Computed values

According to DFT (r2SCAN), an O atom (bonded to 2 In and 2 Ga; 2.80 Å from the defect) at an O vacancy holding one H (charge +1; as H on metal; the missing O was bonded to 2 In and 1 Ga; nearest metals Ga at 1.7 Å, In at 2.1 Å, In at 2.3 Å, Ga at 3.4 Å and Ga at 3.5 Å) in amorphous In-Ga oxide (In:Ga = 1:2) (remark: not checked against measurements; a learned potential made the glass; without the cell's charged background, about 0.2 eV higher per unit of positive charge; with the core hole its sign may differ) has an initial-state O 1s binding-energy shift (relative to its element's mean in the defect-free film) of 0.53 eV and an initial-state O 1s binding-energy shift (relative to the same atom without the defect) of 0.38 eV.

At the hybrid DFT (HSE06) level, a defect pair of substitutional fluorine on the oxygen site and substitutional fluorine on the oxygen site in C-type yttrium sesquioxide (charge -1, spin 1/2, about C1 symmetry, nucleus: Y with 6 O at 2.25 to 2.37 Å, 3.65 Å from the atom with the most spin) (remark: hardly checked against measurements for such a metal; the orbital term is left out, and may be large; the isotropic part lacks core polarization) shows a principal ⁸⁹Y hyperfine value (smallest in size) of -15.0 MHz, a principal ⁸⁹Y hyperfine value (middle in size) of -15.9 MHz and a principal ⁸⁹Y hyperfine value (largest in size) of -24.6 MHz.

At the DD-PBE0 on HSE06 geometries level, P on Si's site next to Ti on Hf's site in HfSiO4 (I41/amd) (charge 0, spin 1/2, about C2v symmetry, nucleus: Hf with 8 O at 2.11 to 2.27 Å, 3.71 Å from the atom with the most spin, mean of 2 alike) shows a net spin on the atom (in its Voronoi cell) of 0.003 electrons.

At the HISS level, a hydrogen interstitial defect in theta-aluminum(III) oxide (C2/m, monoclinic) (spin magnetic moments of 1 and 0 μB in charge states 0 and -1, respectively) (remark: one charge is never the lowest (negative U)) shows a mass-weighted displacement ΔQ between the charge states (0/-1) of 1.73 amu^½ Å and a largest displacement of an atom between the charge states (0/-1) of 0.38 Å.

According to rev-vdW-DF2, an ordered monolayer of the carboxylic acid C5H10O2 (R-COOH → RCOO* + ½ H2, R = butyl) on bare TiC(100) surface (5.36 molecules per square nanometre, with 1 in the computational cell) (remark: this kind of calculation missed its lab check; such changes were mostly too negative) has a change in work function on coating of -0.37 eV.

At the DFT (r2SCAN) level, a Ga atom (bonded to 4 O; to 5 O without the defect; 2.41 Å from the defect) at an O vacancy (charge +2; the missing O was bonded to 1 In, 1 Ga and 2 Zn; nearest metals Zn at 2.1 Å, Zn at 2.3 Å, In at 2.4 Å, Ga at 2.4 Å and Zn at 3.3 Å) in amorphous 2:1:3 indium-gallium-zinc oxide (remark: not checked against measurements; a learned potential made the glass; without the cell's charged background, about 0.2 eV higher per unit of positive charge; with the core hole its sign may differ) shows an initial-state Ga 1s binding-energy shift (relative to its element's mean in the defect-free film) of 0.53 eV and an initial-state Ga 1s binding-energy shift (relative to the same atom without the defect) of 0.47 eV.

According to r²SCAN-D4//rev-vdW-DF2, the sublimation 1/2 Ga2(C6H14NO)2(Me)4(s) → GaC8H20NO(g) (C6H14NO has SMILES CC(C)N([O-])C(C)C) (molecular crystal, space group P-1, 1 formula unit per primitive cell, hypothetical packing copied from the Al analogue) (remark: the same calculation in rev-vdW-DF2 missed its lab check on differences between like compounds) has a static sublimation energy (no vibrations) of 139.2 kJ/mol and a sublimation enthalpy at 298 K of 132.7 kJ/mol.

According to HSE06 on r²SCAN geometries, an In atom (bonded to 6 O; 3.58 Å from the defect) at an O vacancy (charge 0; the missing O was bonded to 1 In and 2 Ga; nearest metals Ga at 1.3 Å, In at 1.9 Å, Ga at 2.0 Å, Zn at 3.3 Å and Ga at 3.4 Å) in amorphous In-Ga-Zn oxide (In:Ga:Zn = 1:4:1) (remark: such values missed their lab check, which had only other elements; a learned potential made the glass) has a quadrupole coupling C_Q of ¹¹⁵In of 182 MHz.

According to HSE06 on r²SCAN geometries, an O atom (bonded to 3 In and 1 Ga; 2.85 Å from the defect) at an O vacancy holding one H (charge -1; as H on metal; the missing O was bonded to 2 In and 2 Ga; nearest metals Ga at 2.3 Å, In at 2.3 Å, Ga at 2.5 Å, In at 2.7 Å and Ga at 2.8 Å) in a-InGaO (In:Ga = 1:1) (remark: such values missed their lab check; a learned potential made the glass; it may ionize in a larger cell; metals trap two of the electrons, and in HSE06 such forms are almost never as stable as charge +1) has a quadrupole coupling C_Q of ¹⁷O of -3.52 MHz.

At the ωB97X-D3(BJ) level, the gas-phase abstraction MoH2(EtCp)2 + NH2 → MoH(EtCp)2 + NH3 shows a Mo-H distance (reacting bond in the first reactant) of 1.67 Å, a Mo-H Mayer bond order (reacting bond in the first reactant) of 0.84 and a Hirshfeld charge on the Mo in the first reactant of 0.35 e.

At the DD-RSH-CAM level, substitutional rhenium on the aluminum site in ordered Ga₀.₂₅Al₀.₇₅P (P4̄3m, cubic) (atomically ordered alloy) shows a distance from the Re atom to its nearest neighbour, P (charge -1) of 2.30 Å and a displacement of the Re atom from the lattice site (charge -1) of 0.07 Å.

According to DFT (PBEsol), Mg diffusion in bulk fcc Cu (remark: the same calculation in r2SCAN missed its lab check) has a migration barrier of the pair of substitutional Mg and a vacancy on Cu sites of 0.79 eV.

According to hybrid DFT (HSE06), a defect pair of substitutional magnesium on the gallium site and interstitial gallium in monoclinic gallium sesquioxide (charge +1, spin 1/2, on the Ga site with 6 O at a mean 2.00 Å, about C1 symmetry, nucleus: Ga with 4 O at 1.82 to 2.02 Å and 1 Ga at 2.48 Å, part of the defect, 2.48 Å from the atom with the most spin) (remark: this charge is never the stable one; the isotropic part lacks core polarization) has an isotropic ⁶⁹Ga hyperfine coupling a of 752 MHz and an axial ⁶⁹Ga hyperfine coupling b (A∥ = a + 2b) of 47.3 MHz.

According to r²SCAN+rVV10 with HSE06 band edges, interstitial W in Al2SbAs (P-4m2) (an ordered alloy, in the growth that favours it most, with chemical potentials relative to the elements of 0 eV for W) (remark: a lower state may be missing; not checked against measurements) has a formation energy with Fermi level at valence band top (charge +2) of 2.69 eV, a formation energy with Fermi level at valence band top (charge +1) of 2.98 eV, a formation energy with Fermi level at valence band top (charge 0) of 3.88 eV and a formation energy with Fermi level in mid gap of 3.64 eV.

At the ωB97M-V/SMD//B3LYP-D4 level, the Sn–O bond-breaking reaction of H₃PO₄ with the Sn(CH₃)(OH)₂-OSn(OH)₂CH₃ cluster (Sn-oxo photoresist model) in water (3 additional explicit water molecules, 1 M etchant, pathway in which the metal first binds the incoming group) (remark: this method missed its lab check; the change with temperature is unreliable; a deeper minimum may come first, from which it would be higher; rough, as its top isn't a saddle; the metal has fewer neighbors than in many solids, so may react far more easily than its film; the metal may hold too few waters; ωB97M-V's barriers on metals are below measured ones; forms with a further bridge, which can be much lower, were left out) shows a Gibbs energy barrier at 80 °C (largest rise from the reactants or any minimum reached first) of 25.9 kJ/mol, a log10 of the Eyring rate per bond in s⁻¹ (80 °C, 1 mol/L of etchant) of 9.0, a Gibbs energy barrier at 160 °C (largest rise from the reactants or any minimum reached first) of 25.7 kJ/mol and a log10 of the Eyring rate per bond in s⁻¹ (160 °C, 1 mol/L of etchant) of 9.9.

At the rev-vdW-DF2 level, Co(iPr-amd)2 adsorbed on Si-terminated CoSi2(111) precovered with 4.0 CH3 per nm² (1.49 nm² cell, iPr-amd: N,N'-diisopropylacetamidinate) shows a Co-C bond length within the adsorbate of 2.37 Å, a longest C-C bond length within the adsorbate of 1.53 Å, a longest Co-N bond length within the adsorbate of 1.91 Å and a longest C-N bond length within the adsorbate of 1.46 Å.